Nb2Rh2Pd in C2/m, monoclinic was studied in DFT (r2SCAN), where its average atomic basin volume of niobium from Bader analysis equals 13.5 Å³, its average atomic basin volume of rhodium from Bader analysis equals 17.1 Å³ and its average atomic basin volume of palladium from Bader analysis equals 16.5 Å³.

Within DFT (r2SCAN), VNi9Sb2 in P4/mmm, tetragonal is found to have an average atomic basin volume of vanadium from Bader analysis of 9.2 Å³, an average atomic basin volume of nickel from Bader analysis of 11.4 Å³ and an average atomic basin volume of antimony from Bader analysis of 16.4 Å³.

Within DFT (r2SCAN), ordered Ba0.75Sr0.25Sn3 in Pmm2, orthorhombic is found to have an average atomic basin volume of barium from Bader analysis of 28.9 Å³, an average atomic basin volume of strontium from Bader analysis of 21.9 Å³ and an average atomic basin volume of tin from Bader analysis of 33.7 Å³.

Within r2SCAN+rVV10, SrBi2 in P21/m is found to have an average atomic basin volume of strontium from Bader analysis of 20.8 Å³ and an average atomic basin volume of bismuth from Bader analysis of 40.3 Å³.

CaPtSn in Pnma, orthorhombic was studied in DFT (r2SCAN), where its average atomic basin volume of calcium from Bader analysis equals 13.8 Å³, its average atomic basin volume of platinum from Bader analysis equals 29.9 Å³ and its average atomic basin volume of tin from Bader analysis equals 23.5 Å³.

Sr2MgAg7 in P-4m2, tetragonal was studied in DFT (r2SCAN), where its average atomic basin volume of strontium from Bader analysis equals 20.4 Å³, its average atomic basin volume of magnesium from Bader analysis equals 8.5 Å³ and its average atomic basin volume of silver from Bader analysis equals 26.4 Å³.

Sr6RhPt2 in P-31m, trigonal was studied in DFT (r2SCAN), where its average atomic basin volume of strontium from Bader analysis equals 27.3 Å³, its average atomic basin volume of rhodium from Bader analysis equals 68.8 Å³ and its average atomic basin volume of platinum from Bader analysis equals 48.5 Å³.

Within r2SCAN+rVV10, C6H6ClN in P2_1/c, monoclinic is found to have an average atomic basin volume of carbon from Bader analysis of 10.0 Å³, an average atomic basin volume of hydrogen from Bader analysis of 6.2 Å³, an average atomic basin volume of nitrogen from Bader analysis of 15.8 Å³ and an average atomic basin volume of chlorine from Bader analysis of 29.2 Å³.

Zr3Ni6P5 in Pmmn, orthorhombic was studied in DFT (r2SCAN), where its average atomic basin volume of zirconium from Bader analysis equals 13.0 Å³, its average atomic basin volume of nickel from Bader analysis equals 11.1 Å³ and its average atomic basin volume of phosphorus from Bader analysis equals 15.8 Å³.

Within r2SCAN+rVV10, RbCuCl4 in P21/c is found to have an average atomic basin volume of rubidium from Bader analysis of 26.6 Å³, an average atomic basin volume of copper from Bader analysis of 12.7 Å³ and an average atomic basin volume of chlorine from Bader analysis of 30.1 Å³.

LaRh3Si2 in P6/mmm was studied in DFT (r2SCAN), where its average atomic basin volume of lanthanum from Bader analysis equals 20.2 Å³, its average atomic basin volume of rhodium from Bader analysis equals 18.5 Å³ and its average atomic basin volume of silicon from Bader analysis equals 12.0 Å³.

Within DFT (r2SCAN), Sr2Ca3Mg in Cmmm, orthorhombic is found to have an average atomic basin volume of strontium from Bader analysis of 35.1 Å³, an average atomic basin volume of calcium from Bader analysis of 39.4 Å³ and an average atomic basin volume of magnesium from Bader analysis of 71.5 Å³.